Formula, Symmetry, Theory, Theoretical band gap [eV], experimental value
SnSiGeN4, #11, WC, 1.8, -
Zn3S2Se, #156, DFT (PBEsol), 1.5, -
rhombohedral lithium niobate, #161, DFT (PBE), 3.5, "optical gap 3.78 eV (single crystal, indirect, non-reduced crystal, optical absorption)"
Al4Sr, #139, DFT (r2SCAN), 0.0, -